{"compound": "substitutional N at the O site in amorphous InGaZnO4 quenched at 3 K/ps", "system": "at an O site originally bonded to Zn at 1.98 Å, In at 2.15 Å, In at 2.17 Å, In at 2.19 Å, Fermi level at the conduction band minimum, against ½N2 and ½O2", "method": "DFT-HSE06", "remark": "a learned potential made the glass; not checked against measurements, and a related check on crystals missed; one site in one model", "formation energy in charge state +1 [eV]": 6.16, "formation energy in charge state -1 [eV]": 4.22}
{"compound": "BH2 adsorbed on Ir(111)", "method": "RPBE//rev-vdW-DF2", "remark": "the same calculation in rev-vdW-DF2 missed its lab check", "ΔE_form (ref. BH3(g) and H2(g)) [eV]": -1.75}
{"compound": "BH2 adsorbed on Mo(110) precovered with 8.0 O per nm²", "system": "1.12 nm² cell", "method": "rev-vdW-DF2", "remark": "this method missed its lab check on clean surfaces", "ΔE_form (ref. BH3(g) and H2(g)) [eV]": -1.79, "ΔΔE_ads vs. clean surface (positive = weaker binding) [eV]": 0.67}
{"compound": "atomic Si adsorbed on Ni/Si-terminated NiSi(111) precovered with 2.6 Si per nm²", "system": "1.54 nm² cell", "method": "optB88-vdW//rev-vdW-DF2", "remark": "the same calculation in rev-vdW-DF2 missed its lab check on clean surfaces", "ΔE_form (ref. SiH4(g) and H2(g)) [eV]": 0.26}
{"compound": "hydrogen adatom on oxygen-precovered rhodium (111) (9.9 × 10¹⁴ O atoms/cm²)", "system": "1.01 nm² cell", "method": "optB88-vdW//rev-vdW-DF2", "remark": "the same calculation in rev-vdW-DF2 missed its lab check on clean surfaces; the search may have missed a lower arrangement of the layer", "formation energy relative to H2(g) [eV]": 0.02, "ΔΔE_ads vs. clean surface (positive = weaker binding) [eV]": 0.48}
{"compound": "CH3CH(C)NC(CH3)O on Co(0001)", "method": "optB88-vdW//rev-vdW-DF2", "remark": "the same calculation in rev-vdW-DF2 missed its lab check", "E_form using CH4, NH3, H2O and H2 gases as references [eV]": 4.52}
{"compound": "substitutional N on the O site in amorphous In-Ga-O (In:Ga = 2:1)", "system": "at an O site originally bonded to Ga at 1.90 Å, In at 2.03 Å, In at 2.18 Å, Fermi level at the conduction band minimum, against ½N2 and ½O2", "method": "DFT-r2SCAN", "remark": "a learned potential made the glass; not checked against measurements, and a related check on crystals missed; one site in one model", "formation energy in charge state +1 [eV]": 4.76, "formation energy in charge state -1 [eV]": 4.80}
{"compound": "O vacancy near the interface of HfO2/SiO2 on Si(001)", "system": "0.1 Å into the amorphous HfO2 from interface 2, the first interface of SiO2 with HfO2, at a site bonded to 2 Hf + 1 Si, Fermi level at the VBM of Si, against O2 molecules", "method": "DFT-HSE06", "remark": "one site in one model; the defect moves or rebonds away from this site; includes a wider rearrangement of the stack; not converged with the cell's size; a lower structure may be missing; not checked against measurements", "defect formation energy in charge state +2 [eV]": 3.58}
{"compound": "CH3CH(CH3)CH2C(CH3)CH3 on Ru(0001)", "method": "rev-vdW-DF2", "remark": "this method missed its lab check", "ΔE_form (ref. CH4(g) and H2(g)) [eV]": 3.67}
{"compound": "SiH3SiH adsorbed on Si-terminated NiSi2(111)", "method": "rev-vdW-DF2", "remark": "this method missed its lab check", "ΔE_form (ref. SiH4(g) and H2(g)) [eV]": -0.50}
{"compound": "CH2C(CH2)OH on Ni(111)", "method": "r2SCAN+rVV10//rev-vdW-DF2", "remark": "the same calculation in rev-vdW-DF2 missed its lab check", "formation energy referenced to gas-phase CH4, H2O and H2 [eV]": 2.75}
{"compound": "fluorine interstitial defect in a-In-Zn-O, In/Zn = 1/3", "system": "at a site where it rests at charge -1 as a fluoride ion, with F bonded to Zn at 2.06 Å, Zn at 2.10 Å, Fermi level at the conduction band minimum, against ½F2", "method": "DFT-HSE06", "remark": "a learned potential made the glass; not checked against measurements; one site in one model", "formation energy in charge state -1 [eV]": -2.47}
{"compound": "AlH(acac)/Cu(111) adsorption system", "system": "acac: acetylacetonate", "method": "r2SCAN+rVV10//rev-vdW-DF2", "remark": "the same calculation in rev-vdW-DF2 missed its lab check", "E_f (vs. Al(s), CH4(g), H2O(g), H2(g)) [eV]": 3.09}
{"compound": "N occupying the oxygen site in amorphous 4:1:1 In-Ga-Zn oxide", "system": "at an O site originally bonded to In at 2.12 Å, In at 2.15 Å, In at 2.17 Å, In at 2.20 Å, Fermi level at the conduction band minimum, against ½N2 and ½O2", "method": "HSE06 (relaxed in HSE06)", "remark": "a learned potential made the glass; not checked against measurements, and a related check on crystals missed; one site in one model", "formation energy in charge state +1 [eV]": 5.42, "formation energy in charge state -1 [eV]": 4.11}
{"compound": "O vacancy near the interface of Hf0.5Zr0.5O2/SiO2 on Si(001)", "system": "2.3 Å into the amorphous SiO2 from interface 3, the second interface of SiO2 with Hf0.5Zr0.5O2, at a site bonded to 2 Si, Fermi level at the VBM of Si, against O2 molecules", "method": "DFT-r2SCAN", "remark": "one site in one model; not converged with the cell's size; not checked against measurements", "defect formation energy in charge state +1 [eV]": 7.04}
{"compound": "interstitial H near SiO2 on Si-strained Si0.75Ge0.25(110)", "system": "0.1 Å into the Si0.75Ge0.25 from interface 2, bonded to 2 Si at charge +1, bonded to 1 Si at charge -1, Fermi level at the VBM of Si0.75Ge0.25, against H2 molecules", "method": "DFT-r2SCAN", "remark": "one site in one model; not checked against measurements", "defect formation energy in charge state 0 [eV]": 1.35, "defect formation energy in charge state -1 [eV]": 1.42}
{"compound": "self-trapped holes (a peroxide at charge +2) in amorphous In-Ga-Zn oxide (In:Ga:Zn = 1:3:6)", "system": "on atoms within a few Å of an O site at the top of the valence band, originally bonded to Ga at 1.86 Å, Zn at 1.92 Å, In at 2.11 Å, Fermi level at the conduction band minimum, against the perfect film", "method": "DFT-HSE06", "remark": "a learned potential made the glass; not checked against measurements, and a related check on crystals missed; a single hole may be bound too weakly; one site in one model; a lower form of another sort isn't counted", "formation energy in charge state +1 [eV]": 2.30}
{"compound": "interfacial Si vacancy (V_Si) at SiO2/Si(001), model 3", "system": "2.0 Å into the Si from interface 2, at a site bonded to 4 Si, Fermi level at the VBM of Si, against Si", "method": "DFT-HSE06", "remark": "one site in one model; the defect moves or rebonds away from this site; includes a wider rearrangement of the stack; not converged with the cell's size; not checked against measurements", "defect formation energy in charge state 0 [eV]": 2.35, "defect formation energy in charge state -1 [eV]": 3.86}
{"compound": "N on O's site in amorphous Ga-Zn oxide (Ga:Zn = 1:5)", "system": "at an O site originally bonded to Zn at 1.85 Å, Zn at 1.94 Å, Zn at 2.02 Å, Zn at 2.44 Å, Fermi level at the conduction band minimum, against ½N2 and ½O2", "method": "HISS", "remark": "a learned potential made the glass; not checked against measurements, and a related check on crystals missed; a single hole may be bound too weakly; one site in one model; includes a lasting rearrangement of the glass", "formation energy in charge state 0 [eV]": 4.26}
{"compound": "CoH(PF2)(PF3) on the Al/Co-terminated (110) surface of CoAl", "method": "optB88-vdW//rev-vdW-DF2", "remark": "the same calculation in rev-vdW-DF2 missed its lab check", "E_f (vs. Co(s), HF(g), PH3(g), H2(g)) [eV]": -5.51}
{"compound": "O-vacancy defect near the interface of an amorphous Al2O3 film on amorphous In3GaZn2O8", "system": "2.3 Å into the amorphous In3GaZn2O8 from interface 1, at a site bonded to 2 Ga + 1 Zn, Fermi level at the VBM of amorphous In3GaZn2O8, against O2 molecules", "method": "DFT-r2SCAN", "remark": "one site in one model; not converged with the cell's size; not checked against measurements", "defect formation energy in charge state +1 [eV]": 2.72}
{"compound": "cyclo[CH2CH2CH2CH2CH] adsorbate on PtSi(011) with Si termination (axes b < a < c)", "method": "RPBE//rev-vdW-DF2", "remark": "the same calculation in rev-vdW-DF2 missed its lab check", "ΔE_form (ref. CH4(g) and H2(g)) [eV]": 4.09}
{"compound": "F on O's site in amorphous In-Ga-Zn oxide (In:Ga:Zn = 3:2:1)", "system": "at an O site originally bonded to Ga at 1.97 Å, In at 2.12 Å, In at 2.19 Å, In at 2.22 Å, Fermi level at the conduction band minimum, against ½F2 and ½O2", "method": "DD-PBE0", "remark": "a learned potential made the glass; not checked against measurements; one site in one model", "formation energy in charge state +1 [eV]": -0.74, "formation energy in charge state -1 [eV]": 1.39}
{"compound": "atomic N adsorbed on N-terminated ε-TaN(10-11)", "method": "rev-vdW-DF2", "remark": "this method missed its lab check", "ΔE_form (ref. NH3(g) and H2(g)) [eV]": -0.71}
{"compound": "H_O (one H on an O site) in amorphous In2O3", "system": "mean over sites, Fermi level at the conduction band minimum, against ½O2 and ½H2", "method": "DFT-r2SCAN", "remark": "a learned potential made the glass; not checked against measurements; only 7 of 21 sites gave a value; some of its traps are shallow in r2SCAN, and may ionise in a larger cell", "formation energy in charge state -1 [eV]": 5.01}
{"compound": "fluorine interstitial defect in a-In-Ga-O, In/Ga = 1/2", "system": "mean over sites, Fermi level at the conduction band minimum, against ½F2", "method": "HISS", "remark": "a learned potential made the glass; not checked against measurements", "formation energy in charge state -1 [eV]": -3.83}
{"compound": "F on O's site in amorphous In-Ga-Zn oxide (In:Ga:Zn = 1:1:2)", "system": "at an O site originally bonded to Ga at 1.80 Å, Ga at 1.88 Å, Zn at 1.96 Å, Fermi level at the conduction band minimum, against ½F2 and ½O2", "method": "HSE06 (relaxed in HSE06)", "remark": "a learned potential made the glass; not checked against measurements; one site in one model", "formation energy in charge state +1 [eV]": -0.03, "formation energy in charge state -1 [eV]": 0.83}
{"compound": "Ti(N(CH3)2)(NH3)Cp adsorbed on N/Ti-terminated TiN(100)", "method": "optB88-vdW//rev-vdW-DF2", "remark": "the same calculation in rev-vdW-DF2 missed its lab check", "E_f (vs. Ti(s), CH4(g), NH3(g), H2(g)) [eV]": 4.15}
{"compound": "Ru(cyclo[CCHCHCHCH]) adsorbed on Al-terminated RuAl(100)", "method": "RPBE//rev-vdW-DF2", "remark": "the same calculation in rev-vdW-DF2 missed its lab check", "formation energy (reference species: Ru(s), CH4(g), H2(g)) [eV]": 6.95}
{"compound": "Ti(C2H5)F3* on γ-TiAl(110) with Al termination", "method": "r2SCAN+rVV10//rev-vdW-DF2", "remark": "the same calculation in rev-vdW-DF2 missed its lab check; the slab's lower magnetic state isn't used", "E_f (vs. Ti(s), CH4(g), HF(g), H2(g)) [eV]": -5.76}
{"compound": "oxygen interstitial defect in amorphous In-Ga-Zn oxide of metal composition In:Ga:Zn = 3:1:1", "system": "at a site where it rests at charge 0 as a peroxide ion, with O bonded to Zn at 2.00 Å, In at 2.19 Å, In at 2.21 Å, and O bonded to In at 2.33 Å, In at 2.42 Å, Zn at 2.50 Å, In at 2.55 Å, Fermi level at the conduction band minimum, against ½O2", "method": "DD-PBE0", "remark": "a learned potential made the glass; not checked against measurements, and a related check on crystals missed; a single hole may be bound too weakly; one site in one model", "formation energy in charge state -1 [eV]": 0.10}
{"compound": "N occupying the oxygen site in amorphous 2:1:1 In-Ga-Zn oxide", "system": "at an O site originally bonded to Ga at 1.83 Å, Ga at 1.88 Å, In at 2.12 Å, Fermi level at the conduction band minimum, against ½N2 and ½O2", "method": "HISS", "remark": "a learned potential made the glass; not checked against measurements, and a related check on crystals missed; a single hole may be bound too weakly; one site in one model", "formation energy in charge state 0 [eV]": 4.78}